{"compound": "LaCrS3", "space_group": "Pnma, #62", "system": "(001) slab, 19.4 Å film", "method": "HSE06", "largest single-site spin moment (m_max) [μ_B]": 3.014}
{"compound": "alpha-tantalum hemicarbide", "system": "Ni_{Ta}, 1 in 18", "method": "r2SCAN", "ΔE_sub [eV]": 2.76}
{"compound": "BaScSi", "space_group": "P4/nmm, #129", "method": "PBEsol", "atomic volume [Å3/atom]": 27.9}
{"compound": "ScAgTe2", "space_group": "P-42_1m, #113", "system": "(001) slab, 4.6 Å film", "method": "mBEEF", "remark": "doubtful: it includes the strain energy of another functional's geometry", "surface energy [J/m²]": 0.10}